HSE06 (relaxed in HSE06) gives low-density amorphous InGaZnO4 (mass density 5.53 g/cm³) containing an O_i defect (at a site where it rests at charge 0 as a peroxide ion, with O bonded to Zn at 2.00 Å, In at 2.16 Å, and O bonded to Zn at 2.06 Å, Zn at 2.11 Å, In at 2.28 Å) (remark: a learned potential made the glass; not checked against measurements, and a related check on crystals missed; one site in one model; includes a lasting rearrangement of the glass) an E_CBM - E(-1/-2) of 1.36 eV, an E(0/-2) - E_VBM of 1.71 eV and an E(-1/-2) - E_VBM of 1.28 eV.
HSE06 predicts that O_i in a-Ga-Zn-O (Ga:Zn = 1:2) (at a site where it rests at charge 0 as a peroxide ion, with O bonded to Ga at 1.89 Å, Zn at 1.98 Å, and O bonded to Zn at 1.96 Å, Zn at 1.98 Å) (remark: a learned potential made the glass; not checked against measurements, and a related check on crystals missed; a single hole may be bound too weakly; one site in one model; includes a lasting rearrangement of the glass; a lower form of another sort isn't counted) has an E_CBM - E(-1/-2) of 1.85 eV and an E(-1/-2) - E_VBM of 1.07 eV.
HISS predicts that amorphous gallium zinc oxide (5:1 Ga:Zn) with one O replaced by F (mean over sites) (remark: a learned potential made the glass; not checked against measurements) has an E_CBM - E(+1/-1) of 0.26 eV.
HSE06 (relaxed in HSE06) gives interstitial O in amorphous In-Ga-Zn oxide (In:Ga:Zn = 1:3:2) (at a site where it rests at charge 0 as a peroxide ion, with O bonded to Ga at 1.94 Å, Ga at 2.12 Å, and O bonded to Zn at 2.02 Å, Ga at 2.16 Å, Zn at 2.19 Å) (remark: a learned potential made the glass; not checked against measurements, and a related check on crystals missed; the RPA puts such levels lower in energy; one site in one model) an E_CBM - E(0/-2) of 1.74 eV.